First-principles data

r²SCAN+rVV10 run on La₇Po₈ [Fm3̄m, #225] finished: ΔE_f = -1.51 eV per atom
r²SCAN+U run on FeAu₂RhO₄ [P2/m, #10] finished: ΔE_f = -0.92 eV per atom
r2SCAN meta-GGA run on CuBe₄ [R3̄m, #166] finished: ΔE_f = -0.05 eV per atom
DFT (PBEsol) run on Sc₄AsSe₃ [P3̄m1, #164] finished: ΔE_f = -1.67 eV per atom
r2SCAN meta-GGA run on Mg₂TaN₃ [Cmc2₁, #36] finished: ΔE_f = -1.27 eV per atom
r2SCAN meta-GGA run on Na₄Al₄Si₁₉ [I4̄3m, #217] finished: ΔE_f = 0.03 eV per atom
r²SCAN+rVV10 run on Ag₂Ti₂O₂(AsO₄)(PO₄) [Pna2₁, #33] finished: ΔE_f = -2.15 eV per atom
r2SCAN meta-GGA run on KBaMgGaS₄ [I4̄, #82] finished: ΔE_f = -1.59 eV per atom
HSE06 hybrid DFT run on Be2BPN4 [I-4] finished: ΔE_f = -1.13 eV per atom
r2SCAN meta-GGA run on RaSc₂O₄ [C2/c, #15] finished: ΔE_f = -3.54 eV per atom
HSE06 hybrid DFT run on tetragonal ZrOS [P4/nmm, #129] finished: ΔE_f = -2.67 eV per atom
r2SCAN meta-GGA run on K₂GaAlSn₄ [Cc, #9] finished: ΔE_f = -0.21 eV per atom
r²SCAN+rVV10 run on SbAsO₄ [P1̄, #2] finished: ΔE_f = -1.40 eV per atom
r2SCAN meta-GGA run on CdIn2SnP4 [I-4] finished: ΔE_f = -0.27 eV per atom
r2SCAN meta-GGA run on CsF [P6₃/mmc, #194] finished: ΔE_f = -2.85 eV per atom; vs experiment: CsF (cubic, Fm-3m): formation enthalpy = -553.5 kJ/mol (298 K)
r2SCAN meta-GGA run on NiV₂O₆ [C2/m, #12] finished: ΔE_f = -2.23 eV per atom
r²SCAN+rVV10 run on ThVO4Cl [C2/m] finished: ΔE_f = -3.16 eV per atom
optB86b-vdW run on Ba2N [R-3m] finished: ΔE_f = -0.60 eV per atom
HSEsol run on AgAuCl₂ [R3̄m, #166] finished: ΔE_f = -0.38 eV per atom
r2SCAN meta-GGA run on scheelite-type LiBiF₄ finished: ΔE_f = -2.80 eV per atom
r2SCAN meta-GGA run on CdTe₂ [Pnnm, #58] finished: ΔE_f = -0.28 eV per atom
r2SCAN meta-GGA run on Ti₂IrCuGe₂ [I4̄2d, #122] finished: ΔE_f = -0.61 eV per atom
r2SCAN meta-GGA run on Y₁₁AlF₃₆ [P1, #1] finished: ΔE_f = -4.39 eV per atom
r²SCAN0 run on Sr₃Al₂Si₃O₁₂ [Ia3̄d, #230] finished: ΔE_f = -3.26 eV per atom